{"compound": "reaction Ru(PhEt)(chd)* → Ru(cyclo[C(CHCH3)CHCHCHCHCH])(chd)* + H* on Ru(0001) precovered with 10.1 H per nm²", "system": "1.59 nm² cell, PhEt: ethylbenzene, chd: 1,3-cyclohexadiene", "method": "harmonic transition-state theory on r²SCAN+rVV10//rev-vdW-DF2", "remark": "the same calculation in rev-vdW-DF2 missed its lab check on clean surfaces' barriers; the search may have missed a lower arrangement of the layer; any barrier to entering the layer is left out; may be too fast, as any rise to the separated fragments isn't counted", "log10 of the unblocked reaction probability per gas-surface encounter at 300 °C (no blocking by the layer)": 0.0}
{"compound": "the reaction Mo(CH2CHCH2)Cp(CO)2* → Mo(cyclo[CCHCHCHCH])(CH2CHCH2)(CO)2* + H* on Mo(110) precovered with 11.4 H per nm²", "system": "1.75 nm² cell", "method": "harmonic transition-state theory on rev-vdW-DF2", "remark": "this method missed its lab check on clean surfaces' barriers; may be too fast, as any rise to the separated fragments isn't counted", "log10 of the unblocked reaction probability per gas-surface encounter at 300 °C (no blocking by the layer)": 0.0}
{"compound": "decomposition of adsorbed Rh(acac)3 to adsorbed Rh(acac)2 and adsorbed acetylacetonate on the rhodium (111) surface precovered with 7.6 hydrogen atoms per square nanometer", "system": "1.57 nm² cell, acac: acetylacetonate", "method": "harmonic transition-state theory on r²SCAN+rVV10//rev-vdW-DF2", "remark": "the same calculation in rev-vdW-DF2 missed its lab check on clean surfaces' barriers; the energy of spin polarization is rev-vdW-DF2's; any barrier to entering the layer is left out; no saddle, and the path may rise further; the slab's lower magnetic state isn't used; may be too fast, as any rise to the separated fragments isn't counted", "log10 of the unblocked reaction probability per gas-surface encounter at 300 °C (no blocking by the layer)": 0.0}